First-principles data

Task: estimate the RPBE//rev-vdW-DF2 result for the reaction Ir(C2H4)2(acac)(g) + 1.528 B2H6(g) → Ir(s) + 1/2 Hacac(g) + 11/6 CH3CHCH2(g) + CO(g) + 55/18 BH3(g) (Hacac: acetylacetone (enol), acac: acetylacetonate) (remark: this method missed its lab check, putting depositions too far uphill).
Answer: ΔEel for the reaction 2.63 eV, free energy of reaction, ΔGr, at 200 °C and a partial pressure of 1 bar for each gas -0.82 eV, free energy of reaction, ΔGr, at 300 °C and a partial pressure of 1 bar for each gas -1.45 eV and free energy of reaction, ΔGr, at 400 °C and a partial pressure of 1 bar for each gas -2.07 eV

Q: What does optB88-vdW//rev-vdW-DF2 give for the reaction 2 WOCl4(g) + 6 HI(g) → W(s) + WO2Cl2(g) + 3 I2(g) + 6 HCl(g) (remark: this method missed its lab check, putting depositions too far uphill)?
A: The ΔEel for the reaction is 2.15 eV, the free energy of reaction, ΔGr, at 200 °C and a partial pressure of 1 bar for each gas is 0.99 eV, the free energy of reaction, ΔGr, at 300 °C and a partial pressure of 1 bar for each gas is 0.74 eV and the free energy of reaction, ΔGr, at 400 °C and a partial pressure of 1 bar for each gas is 0.48 eV.

Q: What does optB88-vdW//rev-vdW-DF2 give for the reaction Pt(acac)2(g) + Si2H6(g) → Pt(s) + 2 SiH3OC(CH3)(CHC(CH3)(O))(g) (acac: acetylacetonate) (remark: this method missed its lab check, putting depositions too far uphill)?
A: The ΔEel for the reaction is -2.04 eV, the free energy of reaction, ΔGr, at 200 °C and a partial pressure of 1 bar for each gas is -2.10 eV, the free energy of reaction, ΔGr, at 300 °C and a partial pressure of 1 bar for each gas is -2.12 eV and the free energy of reaction, ΔGr, at 400 °C and a partial pressure of 1 bar for each gas is -2.14 eV.

Task: estimate the rev-vdW-DF2 result for the reaction Ni(iPr-amd)2(g) + Al(C2H5)3(g) → NiAl(s) + HiPr-amd(g) + CH3CHCH2(g) + CH3CCH(g) + CH3CN(g) + 3 C2H4(g) + 3 H2(g) + 1/2 N2(g) (HiPr-amd: N,N'-diisopropylacetamidine, iPr-amd: N,N'-diisopropylacetamidinate) (remark: this method missed its lab check, putting depositions too far uphill).
Answer: ΔEel for the reaction 4.96 eV, free energy of reaction, ΔGr, at 200 °C and a partial pressure of 1 bar for each gas -2.14 eV, free energy of reaction, ΔGr, at 300 °C and a partial pressure of 1 bar for each gas -3.40 eV and free energy of reaction, ΔGr, at 400 °C and a partial pressure of 1 bar for each gas -4.65 eV